DFT results

[PBEsol on HSE06 geometries] pseudomorphic Al0.25Ga0.75As/GaAs(001), Ga on As's site (charge -1; spin moment 1 μB; 4.9 Å into the Al0.25Ga0.75As from the interface; nearest its centre are Ga at 0.0 Å, Ga at 2.4 Å and Al at 2.4 Å) in a stack (remark: atoms' shifts narrowly missed their lab check; one small model of the interface; the alloy is an ordered stand-in; not converged with the cell's size): initial-state As 3d BE shift due to the defect for the atom with the lower of 2 distinct values 4.1 Å from its center = -0.30 eV, defect-induced As 3d XPS binding energy shift in the initial-state approximation, averaged over the 4 atoms forming the higher-valued of 2 sets located 4.1 Å from the center of the defect = -0.23 eV